First-principles data

P-3m1 Mg3Sb2(0001) on P-3m1 CaMg2N2(0001) by r2SCAN+rVV10 with HSE06 band edges -> valence offset (film less substrate) 0.831 eV, conduction offset (film less substrate) -1.96 eV
tetragonal Cu2ZnSiTe4 (001)/trigonal CaMg2N2 (0001) interface by r2SCAN+rVV10 with HSE06 band edges -> valence offset (film less substrate) 0.278 eV, conduction offset (film less substrate) -2.15 eV
monoclinic ZrO2 (110)/rhombohedral TeO3 (11-20) interface by r2SCAN+rVV10 with HSE06 band edges -> valence offset (film less substrate) 0.439 eV, conduction offset (film less substrate) 2.49 eV
P-3m1 MgBr2(0001) on P42/mnm TiO2(110) by r2SCAN+rVV10 with HSE06 band edges -> valence offset (film less substrate) 0.162 eV, conduction offset (film less substrate) 2.25 eV